Calculated properties

| crystal | symmetry | method | magnetic moment per atom [μ_B/atom] |
|---|---|---|---|
| In2TeS2 | I41md | HSEsol | 0.0 |
| LiRh5In6 | Pmmn | r2SCAN+rVV10 | 0.0 |